* Al3Pt2 (P-3m1), +1% uniaxial strain along [11-20]: EAM (force field) (remark: doubtful: it relaxed to a cell whose proportions differ from the given one's by over 8%) mean atomic volume 16.4 A^3/atom
* RuZrTaN2 (R3m): PET-OMat-S (machine-learned potential) G_VRH 86.16 GPa, E_Hill 232.4 GPa, elastic modulus C11 361.7 GPa, elastic modulus C12 218.3 GPa, elastic modulus C13 179.5 GPa, elastic modulus C33 422.6 GPa
* TaCs2OBr5 (I4mm): DFT-LDA average electron effective mass 0.86 mₑ
* MoTi2Ge6 (C222), +1% biaxial strain in the (001) plane: DFT (r2SCAN) longest Mo–neighbour distance in the first coordination sphere 2.865 angstrom, strain perpendicular to the (001) plane -0.326 %
* Cu2CdGeSe2Te2 (P1), P1 order with 50% unlike pairs: OFR2 (remark: doubtful: it includes the strain energy of another functional's geometry) formation energy -0.20 eV per atom
* lead metatantalate (PbTa2O6) (Pmma): DFT (PBEsol) mean atomic volume 14.3 A^3/atom
* SrGe2I6 (C2/m), -2% biaxial strain in the (001) plane: DFT-LDA calculated smallest direct gap 2.384 eV
* AlV2N (P63/mmc): DFT (r2SCAN) mean atomic volume 11.5 A^3/atom